Simulation summary

formula  case  theory  remark  E_ads of the molecule (negative = bound) [eV]
non-crystalline SiO2 with 4.1 surface OH groups per square nanometer  bis(acetylacetonato)dicarbonylruthenium adsorbed on a full inhibitor layer of (dimethylamino)trimethylsilane (bound by SiMe3(NMe2) + H* → SiC3H9* + C2H7N; 2.8 per nm²), less one molecule per cell,, supercell area of 1.45 nm²  rev-vdW-DF2//r2SCAN+rVV10  not checked against measurements; crowded by its periodic images; one patch of a glass that a learned potential made; the slab has a lower form  -0.63